Computed values

[r²SCAN] monoclinic Ir1 O5 V1 (No. 15): Fermi-level DOS projected onto Ir 5d orbitals (per eV per Ir atom) = 0.34, Fermi-level DOS projected onto V 3d orbitals (per eV per V atom) = 0.031, Fermi-level DOS projected onto O 2p orbitals (per eV per O atom) = 0.077
[r2SCAN+rVV10] monoclinic C₁₂H₁₀Li₂N₄O₁₀ (No. 11): first-order pressure coefficient of the electronic gap = -39.2 meV/GPa, computed V(dE_g/dV) = 1.00 eV, computed a_V (lowest direct gap) = 0.91 eV, bulk modulus = 25.6 GPa
[r2SCAN+U] trigonal Fe1 Ga1 O6 Pt1 (No. 163): Fe-site V_zz = -0.29 ×10²¹ V/m², Fe-site field-gradient asymmetry parameter = 0.00, Ga-site V_zz = 1.74 ×10²¹ V/m², Ga-site field-gradient asymmetry parameter = 0.00, size of the Ga NMR quadrupolar coupling C_Q = 7.17 MHz, highest pure quadrupole resonance frequency of gallium = 3.59 MHz
[r²SCAN] tetragonal Ba3 O5 Sc2 Se1 (No. 123): effective mass of electrons in the (001) plane = 0.85 mₑ, effective mass of electrons along the crystallographic c axis = 0.42 mₑ
[r²SCAN] monoclinic Am1 F10 Rb4 (No. 12): density-of-states mass of conduction electrons = 16 mₑ, effective density of states in the conduction band at 300 K = 1.6e+21 cm^-3, gap to the next-higher conduction band in the same spin channel = 0.00 eV, energy distance to the bottom of the conduction band of opposite spin = 0.34 eV, m_h* = 36 mₑ, hole DOS mass m_dh = 15 mₑ
[r²SCAN] tetragonal Fe2 Nb1 Pt3 (No. 123): ⟨ε_2^inter⟩ (800–2500 nm) = 50
[r2SCAN+U] triclinic Mn2 Ni3 O24 P6 W1 (No. 1): electron effective mass = 2.50 mₑ
[r²SCAN] tetragonal Ir1 Na4 O4 (No. 87): Na-site V_zz = 0.95 ×10²¹ V/m², Na-site field-gradient asymmetry parameter = 0.25, size of the Na NMR quadrupolar coupling C_Q = 2.38 MHz, highest pure quadrupole resonance frequency of sodium = 1.20 MHz, O-site V_zz = -7.44 ×10²¹ V/m², O-site field-gradient asymmetry parameter = 0.29
[r²SCAN] orthorhombic Ca1 La1 Pt2 Zn4 (No. 38): size of the La NMR quadrupolar coupling C_Q = 33.1 MHz, highest pure quadrupole resonance frequency of lanthanum = 7.08 MHz
[r²SCAN] tetragonal Ge1 Mn1 Nd1 (No. 129): color coordinate L* = 75, CIELAB a* (+ red, − green) = 1, CIE b* = 4, C*_ab = 4
[r²SCAN] orthorhombic Au1 Cu6 Pd5 (No. 71): N(E_F) = 0.26 per eV per atom
[r²SCAN] tetragonal Ga1 Ir1 Zr4 (No. 97): resistivity–mean free path product along the worst axis = 44.6 ×10⁻¹⁶ Ω m²
[r2SCAN+rVV10] rhombohedral At1 Br2 Rb1 (No. 166): avg. Bader vol. (Rb) = 29.0 Å^3, avg. Bader vol. (At) = 53.9 Å^3, avg. Bader vol. (Br) = 42.1 Å^3
[r2SCAN+U] monoclinic Ag4 F9 Ni2 (No. 15) (remark: elastically unstable): density = 5.68 g/cm³
[r2SCAN+rVV10] NpBr3 (Cmcm): G = 15.3 GPa, Young's modulus of elasticity = 38.5 GPa, transverse contraction ratio = 0.25, density = 6.64 g/cm³, bulk modulus = 22.0 GPa, universal anisotropic index = 1.7 [experiment: density = 6.62 g/cm³ (β, PuBr3 type)]
[r²SCAN] cubic Co1 Mg1 Rh1 Sn1 (No. 216): per-atom electron population of the occupied Co(3d) states = 8.0, occupied Co 3d band center relative to the Fermi level = -1.85 eV, per-atom electron population of the occupied Rh(4d) states = 8.7, occupied Rh 4d band center relative to the Fermi level = -2.54 eV, per-atom electron population of the occupied Sn(5s) states = 1.4, occupied Sn 5s band center relative to the Fermi level = -8.54 eV
[r²SCAN] CmClF2 (Cmcm): Cm magnetic moment = 6.50 μB
[r2SCAN+U+rVV10 shifted to the HSE06 gap] Ti3SeBr4Cl3 (P3): static refractive index n(0) = 2.18, optical dielectric constant = 4.73, n(589 nm) = 2.38, optical birefringence (λ → ∞) = 0.135, Δn at 589 nm = 0.249, direct absorption edge (α = 1 μm⁻¹) = 2.38 eV
[r²SCAN] orthorhombic P1 Pt1 Sc1 (No. 62): interband ε_2 at 3 eV = 16, interband ε_2 at 5 eV = 8.3
[r2SCAN+U] tetragonal Ba3 Np2 O7 (No. 139): hull distance = 26 meV atom⁻¹, density = 7.52 g/cm³
[r2SCAN+U] FeAl2(PO4)3 (P1): density-of-states mass of conduction electrons = 30 mₑ, effective density of states in the conduction band at 300 K = 4.2e+21 cm^-3, gap to the next-higher conduction band in the same spin channel = 0.00 eV, m_h* = 29 mₑ, hole DOS mass m_dh = 11 mₑ, valence band effective density of states N_v at 300 K = 8.9e+20 cm^-3
[r2SCAN+U+rVV10] monoclinic Cl6 Mg1 Ti1 Tl1 (No. 9): nearest-neighbour bond length d(Ti–Cl) = 2.43 Å, nearest-neighbour bond length d(Mg–Cl) = 2.48 Å, nearest-neighbour bond length d(Tl–Cl) = 3.13 Å
[r²SCAN] monoclinic As4 Ni2 Pd2 Ti2 Zr1 (No. 6): resistivity–mean free path product along the worst axis = 123 ×10⁻¹⁶ Ω m²
[r²SCAN] tetragonal Ni1 Pt2 Ti1 (No. 139): ratio of absorption cross-section to particle volume for a small sphere suspended in water at wavelengths of 400 to 700 nm = 5.8 μm²/μm³, ratio of absorption cross-section to particle volume for a small sphere suspended in water at wavelengths of 700 to 1350 nm = 3.9 μm²/μm³